First-principles data

We ran r2SCAN on FrAu2CuSe2 (C2/m) (+2% uniaxial deformation along [010]) and found that its static εr is 7.6.
We ran r2SCAN on tilasite (CaMgAsO4F) (under 4 GPa) and found that its static εr is 9.8.
We ran r2SCAN+D4 on sodium metaantimonite (C2/c) and found that its static εr is 18.2.
We ran r2SCAN on Na2TaBiO6 (R3) (under 2 GPa) (remark: doubtful: the cell may not be fully relaxed) and found that its static εr is 50.9.
We ran PBEsol on Ga2S2Te (I41md) and found that its static εr is 9.6.
When Mg6SO3Se2 (P1) (+3% biaxial strain in the (100) plane, other dimensions held) is calculated with r2SCAN, the static εr is 9.4.
When Zn4O3S (I-42m) is calculated with r2SCAN, the static εr is 9.8.
When HgMg3S2Se2 (Pmm2) is calculated with PBEsol, the static εr is 9.7.
When 2H-YCuO2 (P63/mmc) (+1.2% shear strain between [11-20] and [1-100]) is calculated with PBEsol, the static εr is 11.1.
When zinc-blende beryllium selenide (F-43m) is calculated with PBEsol, the static εr is 7.7.
When Sc2AsPO6 (R3m) is calculated with LDA, the static εr is 9.3.
When KIn2ClBr2 (I4/mmm) is calculated with PBEsol, the static εr is 23.2.